| compound | symmetry | method | density of states N(E) averaged over approximately E_F ± 0.2 eV [states/eV per atom] | (ρλ)_avg over directions [10⁻¹⁶ Ω m²] | (ρλ)_ab [10⁻¹⁶ Ω m²] | out-of-plane (c-axis) ρλ product [10⁻¹⁶ Ω m²] |
|---|---|---|---|---|---|---|
| Ga2NAs | R3m | r2SCAN | 0.110 | 57.68 | 46.01 | 117.1 |